Calculated properties

According to r2SCAN+rVV10, a CuInP$_2$S$_6$-type AgBiP$_2$S$_6$ monolayer (relaxed from a polar starting point, upward polarization) (remark: not checked against measurements; it has no polar well) has a thickness between the outermost atomic planes of 3.44 Å and a vacuum-to-vacuum electrostatic potential step (top minus bottom) of 0.021 V.